Computed values

According to DFT-LDA, tetragonal SSe3Si4Zr4 (I4mm, #107) has a compression modulus of 123 GPa. At the DFT (PBEsol) level, rhombohedral Cs4SSe (R-3m, #166) shows a compression modulus of 15 GPa. At the DFT (PBEsol) level, tetragonal AgLaScY (P4mm, #99) shows a compression modulus of 47 GPa. At the DFT (PBEsol) level, hexagonal IMgNSr (P-6m2, #187) shows a compression modulus of 57 GPa. According to MACE-MPA-0 (machine-learned potential), tetragonal Ga3LaPd (I4mm, #107) has a compression modulus of 76 GPa. According to DFT (r2SCAN), monoclinic O4SiSn (P2/c, #13) has a compression modulus of 255 GPa. At the DFT (PBEsol) level, tetragonal Co4Ir (I4/m, #87) shows a compression modulus of 210 GPa. According to AM05, tetragonal Hf2InW (P4/mmm, #123) has a compression modulus of 142 GPa. According to PET-OMAD-S (machine-learned potential), rhombohedral Cu4SbSn (R-3m, #166) has a compression modulus of 96 GPa. According to DFT-LDA, hexagonal SSbSc2 (P-6m2, #187) has a compression modulus of 89 GPa. According to MACE-MPA-0 (machine-learned potential), CaTaO3 (R3c) has a compression modulus of 174 GPa. According to DFT (PBEsol), orthorhombic Co5Ga (Cmmm, #65) has a compression modulus of 213 GPa. According to SevenNet-0 (machine-learned potential), Ni2Ga2Ge (P-3m1) has a compression modulus of 127 GPa. According to PET-MAD-S 1.6 (machine-learned potential), tetragonal AsFNa2Sr (P4/mmm, #123) has a compression modulus of 43 GPa. According to DFT (PBEsol), orthorhombic CaNi2SrZn (Imm2, #44) has a compression modulus of 57 GPa. At the DFT (PBEsol) level, monoclinic CdI4Li2 (C2/m, #12) shows a compression modulus of 16 GPa.